Computed values

Ta6Cu3Pd (space group Amm2); DFT (r2SCAN); theoretical density: 14.44 g/cm3; average nearest-neighbor distance: 2.712 angstrom; lattice constant a: 4.631 angstrom; unit cell dimension b: 4.631 angstrom; lattice parameter c: 14.83 angstrom; mean bond length at the Pd site for 14-fold coordination: 2.897 angstrom